Calculated properties

Calculations on B on Si's site next to P on Si's site in beta-Si3N4 (P63/m) (charge -1, spin 1/2, about C1 symmetry, nucleus: N with 1 P at 1.72 Å and 2 Si at 1.74 to 1.75 Å, 1.72 Å from the atom with the most spin) with HSE06 (remark: this charge is never the stable one) yield a smallest-magnitude principal value of the ¹⁴N hyperfine tensor of 23.5 MHz, a ¹⁴N HFC principal value A_ii (second largest in magnitude) of 23.5 MHz, an A(¹⁴N) principal value (largest in magnitude) of 32.9 MHz and a core spin-polarisation contribution to the ¹⁴N Fermi contact term of -2.33 MHz.
With HSE06, we obtain for a Mg(Ga) center in wurtzite gallium nitride (charge 0, spin 1/2, about C1 symmetry, nucleus: N with 3 Ga at 1.90 to 1.91 Å and 1 Mg at 2.05 Å, with the most spin, mean of 2 alike) (remark: may not be the lowest state of this charge; the cell is far too small for this state) a smallest-magnitude principal value of the ¹⁴N hyperfine tensor of -1.19 MHz, a ¹⁴N HFC principal value A_ii (second largest in magnitude) of -1.20 MHz, an A(¹⁴N) principal value (largest in magnitude) of 6.80 MHz and a core spin-polarisation contribution to the ¹⁴N Fermi contact term of -2.71 MHz.